Calculated properties

formula; symmetry; case; method; off-centre shift of hydrogen relative to the lattice site [angstrom]
BN; F-43m; H on N's site, charge +2; DFT (r2SCAN); 0.23